Calculated properties

[HSE06 on r2SCAN+rVV10 geometries] α-In2Se3-type In2SeTe2 QL, atomic order Te-In-Se-In-Te (bottom first), relaxed from a polar start, fourfold metal below and sixfold above (remark: not checked against measurements): absolute Γ-point VBM position (referenced to the vacuum above) = -6.067 eV, E_CBM(Γ) − E_vac (top side) = -4.552 eV
[PBEsol ΔSCF on r2SCAN+rVV10 geometries] hydroxylated monoclinic HfO2(-111), with 2.3 terminal OH and 2.3 bridging OH per nm², surface Hf atom (bonded to 5 O, and to C of the adsorbate; 1.6 Å below the adsorbate-free surface's top heavy atom) beside intact adsorbed C2H2, coverage 0.76 per nm² (remark: its lab check passed, but had no case like this; its calibration, in a metal, may not carry over; a bond of the surface opens; less sure for a transition metal in a compound): Hf 4f7/2 binding energy (referenced to the vacuum level of the adsorbate-free surface, calibrated to one measured line) = 20.77 eV
[r2SCAN with a full core hole] underdense amorphous InGaZnO4 of density 4.75 g/cm³, O atom (of a hydroxyl; neighbours In at 2.20 Å (which has 4 O), In at 2.25 Å (5 O), In at 2.34 Å (6 O); H at 0.972 Å; 0.97 Å from the defect) at interstitial H (charge +1; as a hydroxyl; nearest metals In at 2.5 Å, In at 2.6 Å, In at 2.7 Å, Zn at 2.9 Å and Ga at 3.2 Å) (remark: such values missed their lab check; a learned potential made the glass): shift in the O K-edge absorption threshold with respect to the same atom without the defect = 2.24 eV, O K-edge XANES centroid shift (same atom, with defect minus without) = 0.80 eV
[HSE06//r2SCAN+rVV10] β-Si3N4(10-10) (bare starting surface) after loss of 2.3 N/nm² and uptake of 3 Br per N lost, removal of one surface atom as SiBr4(g), 1.32 nm² cell (remark: not checked against measurements; a rebuilt layer, which a real surface needn't reach; an upper bound): removal energy at the easiest site found, with any ligands taken from the surface = 5.83 eV
[r²SCAN] an extra Au atom in hydrogenated amorphous silicon nitride (SiN:H) with 20% H, charge +3, mean over cells' lowest sites (remark: this method missed its lab check; the glass is a bond-switching model; the guest binds to a flaw of the glass in some cells): shortest interatomic distance from Au = 1.96 Å
[transition-state theory with Eckart tunneling on ωB97M-V//ωB97X-D3(BJ)] gas-phase CH3OH activation by MoBr4 through oxidative addition to yield MoH(CH3O)Br4 (remark: this method missed its lab check on rates; spin-contaminated; needs a change of spin, so may be far slower; may be far slower at low pressure): log10 of the per-collision reaction probability for the singlet pathway at 100 °C in the high-pressure limit = -34.7, log10 of the per-collision reaction probability for the singlet pathway at 200 °C in the high-pressure limit = -28.4, log10 of the per-collision reaction probability for the singlet pathway at 300 °C in the high-pressure limit = -24.2, log10 of the per-collision reaction probability for the singlet pathway at 400 °C in the high-pressure limit = -21.3
[HSE06 + one-dimensional multiphonon theory] sapphire (Al2O3), complex of a vacant oxygen site and a lanthanum-for-aluminum substitution (Va_O–La_Al), net spin 0 μB at charge 0 and 1 μB at charge -1 (remark: such values missed their lab check badly, and real capture can be far faster): electron capture cross-section σn at 300 K via direct multiphonon emission, defect charge q = 0 before capture = 7.7e-17 cm², electron capture cross-section σn at 150 K via direct multiphonon emission, defect charge q = 0 before capture = 1.2e-16 cm², electron capture cross-section σn at 450 K via direct multiphonon emission, defect charge q = 0 before capture = 5.7e-17 cm², Cn (300 K, direct multiphonon capture, defect charge q = 0 before capture) = 1.5e-09 cm³/s, thermal activation energy of σn near 300 K, electron capture at q = 0 = -0.02 eV
[LAK with a full core hole on r2SCAN geometries] amorphous oxide of Ga and Zn in the atomic ratio 2:1, O atom (neighbours Ga at 1.85 Å (which has 4 O), Ga at 1.87 Å (4 O), Ga at 1.92 Å (4 O); 3.99 Å from the defect) at an O vacancy (charge +2; the missing O was bonded to 2 Ga and 1 Zn; nearest metals Ga at 2.1 Å, Zn at 2.1 Å, Ga at 2.5 Å, Zn at 2.8 Å and Ga at 3.1 Å), 1 eV broadening, energy scale calibrated to ZnO's measured peak (remark: such values missed their lab check; a learned potential made the glass; includes a lasting rearrangement of the glass): E_onset (O K-edge, σ = 0.25 Mb) = 532.87 eV, O K-edge absorption centroid position in the 528–548 eV window = 539.00 eV, energy position of peak 1 of 2 in the O K-edge X-ray absorption near-edge structure = 535.9 eV, O K-edge NEXAFS peak energy (2nd peak out of 2) = 543.8 eV
[LAK with a full core hole on r2SCAN geometries] amorphous oxide of In and Ga in the atomic ratio 2:1, O atom (neighbours Ga at 1.92 Å (which has 5 O), In at 2.09 Å (5 O), In at 2.18 Å (6 O)), defect-free, quenched sample 4, 1 eV broadening, energy scale calibrated to ZnO's measured peak (remark: such values missed their lab check; a learned potential made the glass): E_onset (O K-edge, σ = 0.25 Mb) = 531.39 eV, O K-edge absorption centroid position in the 528–548 eV window = 538.28 eV, energy position of peak 1 of 2 in the O K-edge X-ray absorption near-edge structure = 534.1 eV, O K-edge NEXAFS peak energy (2nd peak out of 2) = 538.8 eV
[HSE] a Si dangling bond (backed by two Si and one O) with added O near the interface of HfO2 on Si(001), 0.6 Å into the Si from interface 2, the lower (001) face of Si against HfO2 (remark: one site in one model; the site was built around H, so may be tight; a lower structure may be missing; the passivant also bonds to other atoms; not checked against measurements): passivation reaction energy referenced to molecular O2 (EF at Si mid-gap, negative = exothermic) = -4.32 eV, ΔE_pass for H2O → H2 passivation (exothermic < 0), EF at midgap of Si = -1.70 eV
[DD-PBE0 on HSE06 geometries] GaN, complex of a calcium-for-gallium substitution and a calcium-for-gallium substitution (Ca_Ga–Ca_Ga), charge -1, spin 1/2, about Cs symmetry: total calcium spin population = 0.05 electrons, total gallium spin population = -0.01 electrons, total nitrogen spin population = 0.96 electrons
[rev-vdW-DF2] Al(dmap) adsorbed on Al/Cu-terminated θ-CuAl2(101), dmap: 1-dimethylamino-2-propoxide (remark: this method missed its lab check): formation energy w.r.t. Al(s) + CH4(g) + H2O(g) + NH3(g) + H2(g) = 2.03 eV
[harmonic transition-state theory on r2SCAN+rVV10//rev-vdW-DF2] the reaction (CH3)2NNH2* → N(CH3)2* + NH2* on Rh(111) precovered with 9.9 F per nm², 1.01 nm² cell (remark: the same calculation in rev-vdW-DF2 missed its lab check on clean surfaces' barriers; the barrier may be too high, as the path starts above the reactants' lowest state; any barrier to entering the layer is left out; the slab's lower magnetic state isn't used; may be too fast, as any rise to the separated fragments isn't counted): log10(reaction probability per collision from the gas) at 300 °C, site blocking by the layer ignored = 0.0
[one-shot HSE06 on r2SCAN+rVV10 orbitals and geometries] free-standing (101) slab of tetragonal (P42/nmc) Hf0.5Zr0.5O2 with 6 cation layers, indexed on a 3.6 × 3.6 × 5.2 Å cell, Hf and Zr in alternate planes, bare, doped with 1 Zn for Hf and 1 O vacancy per 45 Å² cell, dopants in the second cation layer (remark: not checked against measurements; the doped film is only metastable; the k-mesh can miss a band edge): ionization energy of the surface near the dopants = 6.97 eV, ionization energy at the surface far from the dopants = 7.89 eV, dopant-side electron affinity = 1.39 eV, surface electron affinity on the side of the slab furthest from the dopant atoms = 2.32 eV, computed Eg (counting any surface states) = 5.57 eV
[r²SCAN] diamond cubic Si (space group Fd-3m), C on Si's site next to interstitial Cl, net spin 1 μB at charge 0 and 0 μB at charge -1, in a metastable form at charge 0 (remark: it has rearranged away from the named sites; this method missed its lab check): (0/1−) acceptor level above the valence band = 0.75 eV, (0/1−) acceptor level below the conduction band = 0.02 eV
[HSE06-D3(BJ)//r2SCAN+rVV10] H-terminated Ge(111) (one H per surface Ge atom), etch step Br2(g) → Br (on a further Ge) + Br (on the site's own Ge), with the surface's Ge-Ge and Ge-Ge (the named bond) parted, and Ge-H formed (the first reaction of Br2 near the Ge-Ge back bond of (*Ge)3GeH), 1.25 nm² cell (remark: not checked against measurements): energy change on adsorption of the intact reactant (negative if bound) = -0.43 eV, product energy relative to the separated reactants = -0.50 eV
[harmonic transition-state theory on rev-vdW-DF2] loss of one H atom from adsorbed AlH2Cl to the surface, forming AlHCl* and H*, on Al-terminated Ni2Al3(10-11) (remark: this method missed its lab check on barriers): lg(k_fwd/s⁻¹) at 200 °C = 8.6, lg(k_fwd/s⁻¹) at 300 °C = 9.4, lg(k_fwd/s⁻¹) at 400 °C = 10.0, log10 of the reverse rate constant in s⁻¹ at 300 °C, per site at unit coverages = 8.9, log10 of the reaction probability per incident gas molecule at 300 °C = 0.0
[r²SCAN] CaF2 (space group Fm-3m), Cr_i migration, path: the lowest for long-range travel, charge +1 (remark: depends on the cell's size; the supercell may bias an open shell's anisotropy; not checked against measurements): migration barrier at a hydrostatic volumetric strain of -1.5% = 1.692 eV, migration barrier at a hydrostatic volumetric strain of +1.5% = 1.476 eV, lowest migration barrier over all orientations under -2% biaxial strain in the (001) plane = 1.729 eV, lowest migration barrier over all orientations under +2% biaxial strain in the (001) plane = 1.334 eV, minimum hopping barrier among orientations at ε = -1% under uniaxial stress σ ∥ [110] = 1.516 eV, minimum hopping barrier among orientations at ε = +1% under uniaxial stress σ ∥ [110] = 1.472 eV
[rev-vdW-DF2] α-cristobalite SiO2(101) surface with 4.9 single silanol groups per nm², band of the antisymmetric deformation of CH3 bonded to Mo (2 modes per cell) at the reacting site after the step O-MoCl4* + AlMe3 → O-MoMeCl3* + AlMe2Cl (earlier: MoCl5 binds at O-H and loses Cl as HCl), 1.6 nm² cell (remark: not checked against measurements; the product may have lower forms): IIR per cell (E ⊥ surface) = 3.8 km/mol
[DD-RSH-CAM] rhombohedral LaAlO3 (space group R-3c), gold-for-lanthanum substitution (Au_La) (remark: a charge may not be stable; the carriers may be the host's own): highest stable charge state = 2 e
[r2SCAN on r2SCAN+rVV10 geometries] bare (010) surface of NiSi (space group Pnma, b < a and b < c), surface Si atom (bonded to 4 Ni and Si, and to C of the adsorbate; 0.2 Å above the adsorbate-free surface's top heavy atom; one of 2 alike) beside intact adsorbed dicobalt hexacarbonyl tert-butylacetylene, coverage 0.44 per nm² (remark: the thin slab distorts; the surface is metastable, as it has a lower form; partly dissociated, with a bond stretched by over 18%; a bond of the surface opens): ground-state q_Bader(Si) = 1.02 e, Q_Bader of Si (final state, incl. core-hole charge) = 0.20 e, range (max − min) of Si 2p3/2 shifts over like atoms in the initial-state approximation = 0.07 eV
[harmonic transition-state theory on r2SCAN+rVV10//rev-vdW-DF2] decomposition of adsorbed Zn(C2H5)2 to adsorbed Zn(C2H5) and C2H5 over the molybdenum (110) surface with 3.6 preadsorbed C2H5 per square nanometer, 1.12 nm² cell (remark: the same calculation in rev-vdW-DF2 missed its lab check on clean surfaces' barriers; the layer rearranges into a higher form than its reference, and a lower one may exist; may be too fast, as any rise to the separated fragments isn't counted): log10(reaction probability per collision from the gas) at 300 °C, site blocking by the layer ignored = 0.0
[LAK on r2SCAN geometries] α-Ga2O3 (R-3c) with Cl at 4.17% of the O positions and a dopant density of 2.6 × 10²¹ /cm³, periodic array of neutral dopants, at the undoped r2SCAN lattice, no spin-orbit coupling (remark: not checked against measurements): doped-to-undoped band velocity ratio at the Fermi surface, corrected for supercell band folding = 0.97, Bloch spectral weight of the unfolded band at the Fermi level EF = 95 %, Cl character of the band at the Fermi surface = 2.0 %, site-projected band weight at the Fermi surface (replaced atom, before doping) = 2.0 %
[r²SCAN] a-In2O3 with interstitial Cl, at a site where it rests at charge -1 as a chloride ion, with Cl bonded to In at 2.48 Å, In at 2.82 Å, Fermi level at the conduction band minimum, against ½Cl2 (remark: a learned potential made the glass; not checked against measurements; one site in one model): formation energy at charge -1 = -1.32 eV
[r²SCAN] 4H-SiC, complex of an interstitial fluorine atom and a vacant silicon site (F_i–Va_Si), 4H polytype, charge -3, Cs symmetry, local vibrational mode: the only one, mainly a stretch of C-F (remark: may lie within the host's longitudinal optical band): ¹²C→¹³C isotope shift of the harmonic frequency for one C atom 1.41 Å from the defect's F = -23.4 cm^-1
[r²SCAN] amorphous In-Ga oxide (In:Ga = 1:1), O atom (bonded to 3 Ga; 2.73 Å from the defect) at interstitial H (charge +1; as a hydroxyl; nearest metals Ga at 2.5 Å, In at 2.6 Å, In at 2.9 Å, Ga at 3.1 Å and Ga at 3.2 Å) (remark: such values missed their lab check; a learned potential made the glass): ¹⁷O C_Q = 3.87 MHz, quadrupole asymmetry parameter η = 0.73
[r2SCAN+rVV10] HfO2 (polar orthorhombic Pca2₁) doped with Sc on 6.25% of the cation sublattice and charge-balanced by vacancies on 1.56% of O sites, (111) film at -2% biaxial strain, one quasi-random Hf30Sc2O63 cell, lowest unconstrained path found for polarization reversal in 32 formula units (remark: not checked against measurements): switching barrier Eb = 33.4 meV per formula unit
[binary-encounter-Bethe (BEB) theory on G0W0 levels//ωB97X-D3(BJ)] gaseous NbBr5, name: niobium pentabromide (remark: not checked against measurements): Maxwellian-averaged ionization rate coefficient at an electron temperature of 2 eV = 8.9e-16 m³/s, Maxwellian-averaged ionization rate coefficient at an electron temperature of 3 eV = 7.4e-15 m³/s, Maxwellian-averaged ionization rate coefficient at an electron temperature of 5 eV = 4.6e-14 m³/s, Maxwellian-averaged ionization rate coefficient at an electron temperature of 10 eV = 2.2e-13 m³/s
[PBE0-D3(BJ)/SMD//B3LYP-D4] aqueous Si(OSiH3)(OH)F-OSiH3 + H2F3⁻ reaction (Si–O cleavage, SiO2 cluster model), 3 further explicit waters, etchant at 1 mol/L, associative path (remark: this method missed its lab check; the change with temperature is unreliable): per-bond log10 TST rate (rate in s⁻¹) for 1 M etchant at T = 80 °C = 4.5
[r2SCAN-D4/SMD//B3LYP-D4] aqueous H2O attack on the Si-O bond of the Si(CH2Cl)(CH3)2-OSiH3 cluster (silylated oxide or low-k film model), 3 further explicit waters, in pure water, associative path (remark: this method missed its lab check): Gibbs energy of activation at 25 °C taken as the largest increase from the reactants or any preceding minimum = 122.8 kJ/mol, lg(k/s⁻¹) per bond from Eyring theory in pure H2O at 25 °C = -8.7
[PBEsol on r2SCAN geometries] Nb4N3 (space group I4/mmm), vacancy-assisted vanadium migration, on Nb's site, paired with a vacancy of Nb (remark: not checked against measurements): vacancy–solute binding energy, positive for attraction = -0.02 eV
[r2SCAN+rVV10] layered hexagonal (held flat) AlN with Be on 8.33% of the cation sites and Zr on 8.33% of the cation sites, stress-free, one quasi-random Al40Be4Zr4N48 cell: effective coordination number of nitrogen = 4.4, mean bond length of nitrogen atoms = 1.944 Å